DFT results

[PET-OMAD-S (machine-learned potential)] zinc-blende magnesium selenide: Tr(κ_L)/3 at room temperature = 11.63 W/(m·K), Tr(κ_L)/3 at room temperature with zero isotopic mass variance = 12.18 W/(m·K)
[r2SCAN+SOC] Sc3Ru3BP2 (space group P-62m): computed band gap = 0.00 eV
[DFT-PBEsol] ordered Pd5Mg0.5Zn0.5 (space group C2/m): average DOS within approximately ±0.4 eV of the Fermi level = 1.101 states/eV per atom, arithmetic mean of the Voigt and Reuss shear moduli = 57.59 GPa, modulus of elasticity (Hill average) = 156.1 GPa, polycrystalline Poisson's ratio ν (Hill average) = 0.355, polycrystalline longitudinal elastic wave velocity v_l = 4.832 km s⁻¹, isotropic aggregate V_S = 2.290 km s⁻¹
[DFT-PBEsol] Pb4GeTe5 (space group I4/mmm) (remark: without LO-TO splitting): highest-frequency Γ mode without LO–TO splitting = 127 1/cm
[MACE-MPA-0 (machine-learned potential)] ordered Sn0.6Si0.3Ge0.1 (space group R3m), uniaxial strain ∥ [11-20]: +0.5% (remark: without LO-TO splitting): highest-frequency Γ mode without LO–TO splitting = 300 1/cm
[DFT-PBEsol] CdAlSbSe (space group R3m): θ_D from the mean sound velocity = 231.7 K
[PET-MAD-S 1.6 (machine-learned potential)] half-Heusler ScPtSb (space group F-43m), (110) in-plane biaxial strain of -2%: E_strained − E_unstrained = 12.11 meV/atom, average in-plane normal stress (+ tensile, − compressive) = -4.623 GPa
[DFT-PBEsol] Hf2N2S (space group P-3m1) (remark: without LO-TO splitting): highest-frequency Γ mode without LO–TO splitting = 627 1/cm
[EAM (force field)] AgAl5 (space group Pmmm): lowest q = 0 optical phonon frequency ν_opt (minus sign if imaginary) = 68.57 1/cm
[PET-OMat-S (machine-learned potential)] InAlB2Sb4 (space group Pmm2): E_f = 0.33 eV/atom
[WC] rock-salt TiN (space group Fm-3m), +1.2% biaxial strain in the (111) plane: average DOS within approximately ±0.2 eV of the Fermi level = 0.427 states/eV per atom, Fermi velocity averaged over the Fermi surface = 6.930 10⁵ m/s
[DFT-HSE06] Tl2SCl4IBr (space group I4mm), using the Cs2SCl4IBr cell parameters: average distance from each atom to its closest neighbor = 2.619 Å, mean bond length between the Tl site and its 12 nearest neighbours = 3.859 Å
[DFT-r2SCAN] Na2LaTlI6 (space group R3): harmonic mean of the directional hole effective masses = 1.817 m_0
[MACE-MPA-0 (machine-learned potential)] BaSrAl4O8 (space group P1): θ_D from the mean sound velocity = 434.7 K
[DFT-HSE06] CoNi2Ga (space group P4/mmm), -3% uniaxial strain along [001]: computed band gap = 0.00 eV
[BEEF-vdW] HfSn2Se6 (space group R-3), uniaxial strain ∥ [11-20]: +2.4%: average volume per atom = 29.8 Å3/atom
[DFT-PBEsol] CsKIn2Cl6 (space group R3): elastic constant C33 = 21.36 GPa, elastic constant C44 = 6.72 GPa, highest Γ-point phonon frequency of the simulation cell = 248.4 1/cm, polycrystalline Poisson's ratio ν (Hill average) = 0.370, polycrystalline longitudinal elastic wave velocity v_l = 2.829 km s⁻¹, isotropic aggregate V_S = 1.284 km s⁻¹
[DFT-r2SCAN] FrCu3S2 (space group P-3m1) (remark: without LO-TO splitting): highest-frequency Γ mode without LO–TO splitting = 428 1/cm
[DFT-r2SCAN] SrSnN2O8 (space group C2/m): effective mass of electrons = 0.65 m_0
[DFT-HSE06] Rb4HgP2 (space group R-3m): effective mass of electrons = 0.29 m_0
[HSE06+D3(BJ)] Hf2Ti2SSe7 (space group P3m1), (0001) in-plane biaxial strain of +2%: average volume per atom = 22.4 Å3/atom
[SCAN] Rb2Ga2SiGe (space group P-6m2), +3% equibiaxial strain in (0001), other strain components zero: E_strained − E_unstrained = 17.85 meV/atom, average in-plane normal stress (+ tensile, − compressive) = 2.940 GPa
[mBEEF] orthorhombic silver aluminate, uniaxial strain ∥ [001]: +3%: E_strained − E_unstrained = 4.698 meV/atom, longitudinal stress in uniaxial tension (+) or compression (−) = 3.842 GPa
[DFT-HSE06] Ba2FeAg (space group R3m), on the lattice of Ba2FeLi: net spin moment = 0.00 Bohr magnetons per atom